Calculated properties

Crystal & Space group & Case & Method & Density of states N(E) averaged over approximately EF ± 0.4 eV [states/eV per atom] \\
\hline
MgSc3N & P1 & S substituting for N (site 2 of 2), 1 in 6 & hybrid DFT (HSE06) & 0.581 \\
V5Ni & C2/m & Cr substituting for vanadium (Cr_V) (site 1 of 3), site fraction 1/20 & DFT (PBEsol) & 1.190 \\
Au4ZnGe & Fddd & neutral Ge vacancy (V_Ge), 36 atoms per supercell & DFT (PBEsol) & 0.361 \\
Ag2PO4 & Fddd & S substituting for P (S_P), site fraction 1/6 & DFT (r2SCAN) & 0.329 \\